DFT results

Mo₃Ag in Immm
functional: MACE-MPA-0 (machine-learned potential)
minimum optical phonon frequency ω_min at the Γ point (imaginary modes negative): 86.59 cm^-1

SrCd2GeSi in Fmm2
functional: HSE06 hybrid DFT
calculated band-gap energy: 0.00 eV

Mn₈B₃C in P422
functional: PET-OMat-S (machine-learned potential)
E_form: -0.29 eV/atom

Sn₃Cu₂In in P-6m2
functional: PET-OMat-S (machine-learned potential)
atomic volume: 22.3 A^3/atom

Mg₂Hg₄Se₃S₃ in P1
functional: PET-OMAD-S (machine-learned potential)
E_form: -0.57 eV/atom

Rb2BaThSe4 in P2/m
functional: r2SCAN meta-GGA
average electron effective mass: 0.75 m₀

PbGe₃ in I-42d
functional: PET-OMAD-S (machine-learned potential)
polycrystalline shear modulus in the Voigt-Reuss-Hill approximation: 23.30 GPa
Young's modulus (Voigt–Reuss–Hill average): 60.29 GPa
elastic stiffness constant C11: 71.38 GPa
elastic stiffness constant C12: 36.87 GPa
elastic stiffness constant C13: 38.35 GPa
elastic stiffness constant C33: 69.36 GPa

LiLa2CuO2Se2 in P-4m2
functional: r2SCAN meta-GGA
harmonic mean of the directional hole effective masses: 0.724 m₀

silicon monoarsenide (SiAs) in I4mm
functional: HSE06 hybrid DFT
minimum optical phonon frequency ω_min at the Γ point (imaginary modes negative): 230.0 cm^-1

MgTi₂Rh₃ in P4/mmm
functional: DFT (PBEsol)
atomic volume: 14.6 A^3/atom

Bi3SbSe2Te4 in R3m
functional: r2SCAN+D3(BJ)
E_form: -0.27 eV/atom

T-yttrium orthoniobate, +1.5% uniaxial deformation along [001]
functional: r2SCAN+D3(BJ)
minimum optical phonon frequency ω_min at the Γ point (imaginary modes negative): 105.1 cm^-1
relative permittivity ε_r (electronic contribution, averaged over directions): 4.412
orientationally averaged refractive index in the long-wavelength limit: 2.101
birefringence (n_e − n_o): -0.059

Pt₂B in P6₃/mmc
functional: PET-OMat-S (machine-learned potential)
atomic volume: 13.0 A^3/atom

Mg₂STe in R3m, under +4.5% shear between [1-100] and [0001]
functional: r2SCAN meta-GGA
energy difference ΔE with respect to the unstrained lattice: 2.358 meV per atom
shear stress: 0.611 GPa

TiAu₄ in I4/m
functional: PET-OMAD-S (machine-learned potential)
atomic volume: 16.5 A^3/atom

Ga₃AlNSb₃ in Pmm2
functional: PET-MAD-S 1.6 (machine-learned potential)
minimum optical phonon frequency ω_min at the Γ point (imaginary modes negative): -57.27 cm^-1